Within r²SCAN, the (001) facet of tetragonal AgTcSc2 (space group P4/mmm) is found to have a ΔE_O* (r2SCAN) of -2.93 eV.
Within r²SCAN, the (110) facet of tetragonal Fe8Mn (space group I4/mmm) is found to have a ΔE_O* (r2SCAN) of -1.525 eV.
The (51-1) facet of monoclinic GaCo2Fe8 (space group C2/m) was studied in r²SCAN, where its ΔE_O* (r2SCAN) equals -1.012 eV.
The (0001) facet of rhombohedral Pt2Te3 (space group R-3m) was studied in r²SCAN, where its ΔE_O* (r2SCAN) equals 2.44 eV, its CO adsorption energy using the regularized-restored SCAN (r²SCAN) functional equals -0.03 eV and its r2SCAN adsorption energy of O relative to that of CO equals 2.463 eV.
Within r²SCAN, the (010) facet of orthorhombic Nb2Ti3B6 (space group Cmmm) (slab: large) is found to have a ΔE_O* (r2SCAN) of -2.183 eV.
The (01-18) facet of rhombohedral Ti4C3N (space group R-3m) was studied in r²SCAN, where its ΔE_O* (r2SCAN) equals 0.016 eV.
The (001) facet of tetragonal HfMgSc2 (space group P4/mmm) was studied in r²SCAN, where its ΔE_O* (r2SCAN) equals -3.908 eV.
Within r²SCAN, the (10-14) facet of rhombohedral Pd3S2 (space group R32) is found to have a ΔE_O* (r2SCAN) of 1.79 eV.
Within r²SCAN, the (010) facet of monoclinic Ag2TeSe (space group Cm) is found to have a ΔE_O* (r2SCAN) of 1.884 eV, an OOH adsorption energy using the regularized-restored SCAN (r²SCAN) functional of 4.65 eV and a r2SCAN adsorption energy of O relative to that of OOH of -2.76 eV.
The (111) surface of Cu6ZnO8 (space group Fm-3m) was studied in r²SCAN, where its ΔE_O* (r2SCAN) equals 3.20 eV, its OH adsorption energy using the regularized-restored SCAN (r²SCAN) functional equals 0.86 eV and its r2SCAN adsorption energy of O relative to that of OH equals 2.34 eV.
The (101) facet of orthorhombic PtYGe (space group Pnma) (slab: large) was studied in r²SCAN, where its ΔE_O* (r2SCAN) equals -1.391 eV.
Within r²SCAN, the (01-11) facet of trigonal In3Pt2 (space group P-3m1) is found to have a ΔE_O* (r2SCAN) of 1.39 eV, a CO adsorption energy using the regularized-restored SCAN (r²SCAN) functional of -1.01 eV and a r2SCAN adsorption energy of O relative to that of CO of 2.406 eV.
Within r²SCAN, the (111) surface of HfMn (space group Fd-3m) is found to have a ΔE_O* (r2SCAN) of -3.64 eV, a ΔE_C* (r2SCAN) of 0.97 eV and a difference in adsorption energies (C minus O) at the r²SCAN level of 4.61 eV.
Within r²SCAN, the (001) surface of CsCaFe4P4 (space group P4/mmm) is found to have a ΔE_O* (r2SCAN) of -0.55 eV, a ΔE_N* (r2SCAN) of 0.79 eV and a difference in adsorption energies (N minus O) at the r²SCAN level of 1.341 eV.